Simulation summary

Formula & Symmetry & Functional & Result \\
\hline
FeCo$_{7}$ & No. 229 & DFT (r2SCAN) & average surface energy γ$_{avg}$ of the Wulff particle 2.59 J/m2; Wulff shape flatness 1; elongation ratio of the Wulff shape 1; sphericity of the equilibrium crystal shape 0.96; formation energy of a 5 nm nanoparticle 0.172 eV per atom \\
Ti$_{5}$VC$_{3}$ & No. 12 & DFT (r2SCAN) & average surface energy γ$_{avg}$ of the Wulff particle 2.06 J/m2; percentage of total facet area from the dominant form in the equilibrium morphology 35.9 %; Wulff shape flatness 1.36; elongation ratio of the Wulff shape 1.01; sphericity of the equilibrium crystal shape 0.88; formation energy of a 5 nm nanoparticle -0.452 eV per atom \\
Sc$_{2}$ZrN$_{3}$ & No. 10 & r²SCAN+rVV10 & average surface energy γ$_{avg}$ of the Wulff particle 1.76 J/m2; Wulff shape flatness 1.001; elongation ratio of the Wulff shape 1; sphericity of the equilibrium crystal shape 0.81; formation energy of a 5 nm nanoparticle -2.038 eV per atom \\
LaMgPdSi2 & P4/nmm & r²SCAN+rVV10 & average surface energy γ$_{avg}$ of the Wulff particle 1.36 J/m2; percentage of total facet area from the dominant form in the equilibrium morphology 34 %; Wulff shape flatness 1; elongation ratio of the Wulff shape 1.05; sphericity of the equilibrium crystal shape 0.96; formation energy of a 5 nm nanoparticle -0.549 eV per atom \\